According to DFT-r2SCAN, orthorhombic RuCsTeO₆ (Imma, no. 74) has a heat of formation of -1.3 eV atom⁻¹.

At the r2SCAN+rVV10 level, triclinic RbSeS₂ (P1, no. 1) shows a heat of formation of -0.6 eV atom⁻¹.

At the r2SCAN+rVV10 level, orthorhombic PaCs₂S₃ (Cmcm, no. 63) shows a heat of formation of -1.7 eV atom⁻¹.

At the DFT-r2SCAN level, Hf3BSe3 (P21/m) shows a heat of formation of -1.3 eV atom⁻¹.

According to DFT-r2SCAN, Ta2NbRh (P4/mmm) has a heat of formation of -0.3 eV atom⁻¹.

At the DFT-r2SCAN level, tetragonal Pt₂Hf₂Sr (I4/mmm, no. 139) shows a heat of formation of -0.9 eV atom⁻¹.

According to r2SCAN+rVV10, RbNaLiBr3 (C2/m) has a heat of formation of -1.8 eV atom⁻¹.

At the r2SCAN+rVV10 level, monoclinic BeTlRbCl₄ (P2₁/m, no. 11) shows a heat of formation of -1.8 eV atom⁻¹.

At the DFT-r2SCAN level, trigonal CrScPoO₆ (P3̄1c, no. 163) shows a heat of formation of -2.0 eV atom⁻¹.

At the DFT-r2SCAN level, monoclinic Ga₂Au₃Mg₂ (C2/m, no. 12) shows a heat of formation of -0.4 eV atom⁻¹.

According to r2SCAN+rVV10, monoclinic BeCsI₃ (C2/m, no. 12) has a heat of formation of -1.1 eV atom⁻¹.

At the DFT-r2SCAN level, hexagonal Sn₄Na₉ (P6₃/mmc, no. 194) shows a heat of formation of -0.2 eV atom⁻¹.

According to DFT-r2SCAN, MoMnP (P21/m) has a heat of formation of -0.5 eV atom⁻¹.

At the DFT-r2SCAN level, tetragonal Al₉Ag₄Ba (I4/mcm, no. 140) shows a heat of formation of -0.1 eV atom⁻¹.

According to DFT-r2SCAN, monoclinic Ti₂ZrSr₃O₉ (C2/m, no. 12) has a heat of formation of -3.5 eV atom⁻¹.

At the r2SCAN+U level, orthorhombic Pu₂LaF₁₁ (Ibam, no. 72) shows a heat of formation of -4.0 eV atom⁻¹.

According to DFT-r2SCAN, TaNbSi2P2 (P4mm) has a heat of formation of -0.7 eV atom⁻¹.

According to r2SCAN+rVV10, monoclinic C₁₀H₁₄ClN₃O₂ (Cc, no. 9) has a heat of formation of -0.3 eV atom⁻¹.

At the r2SCAN+rVV10 level, triclinic C₂₆H₂₀B₂F₈N₈Pd (P1̄, no. 2) shows a heat of formation of -0.5 eV atom⁻¹.

At the DFT-r2SCAN level, tetragonal GaInTi₂ (P4/mmm, no. 123) shows a heat of formation of -0.4 eV atom⁻¹.

At the DFT-r2SCAN level, tetragonal Mo₅Nb₂Ta (I4/mmm, no. 139) shows a heat of formation of -0.1 eV atom⁻¹.

According to r2SCAN+U, CsNaPuCl6 (P-31c) has a heat of formation of -2.1 eV atom⁻¹.

At the DFT-r2SCAN level, tetragonal NiCoYB₂ (I4̄m2, no. 119) shows a heat of formation of -0.5 eV atom⁻¹.

According to DFT-r2SCAN, orthorhombic Ga₅Pt₂La (Immm, no. 71) has a heat of formation of -0.8 eV atom⁻¹.